HSE06 run on Hf₂Zr₄B₃C in C2 finished: E_form = -0.5 eV per atom
Stillinger-Weber (force field) run on Cd₂Zn₅Se₇ in R3m finished: elastic stiffness coefficient c44 = 24.15 GPa, νH = 0.295, isotropic aggregate VP = 4.325 km/s, S-wave velocity of the polycrystalline material = 2.331 km/s, θD from elastic constants = 268.2 K
MS-B86bl run on YAl2 in P6/mmm, -2% biaxial strain in the (0001) plane finished: mean density of states in a window of roughly ±0.2 eV centred on EF = 0.398 states/eV per atom, ⟨vF⟩ = 6.209 10⁵ m/s, average in-plane normal stress (+ tensile, − compressive) = -3.627 GPa
optB88-vdW run on NaInH₄ in Cmcm finished: average volume per atom = 15 Å³/atom
GGA-PBEsol run on Ba₂CrVSO₅ in I4mm (remark: not the ground state) finished: E_form = -2.2 eV per atom
r²SCAN run on wolframite-type ScNbO4 in P2/c, +3% biaxial strain in the (001) plane finished: static dielectric constant = 26
r2SCAN0+SOC run on CsRbK₄Te₂H₂ in I4/mmm (remark: doubtful: it includes the strain energy of another functional's geometry) finished: ΔE_mix vs. P4/mmm RbK₂TeH and P4/mmm CsK₂TeH = 0.082 meV atom⁻¹
HSE12 run on Cr3Ga in Fm-3m finished: net spin moment = 0.8 μB per atom